Compound & Space group & System & Functional & Formation energy E_f [eV] \\
\hline
Sn4SSeTe2 & P2/m & neutral S monovacancy (V_S), biaxial ε∥ = -1.5%, (001) plane in the ordered lattice's basis, cell size 32 atoms, μi at pure-element values & DFT-LDA & 2.34 \\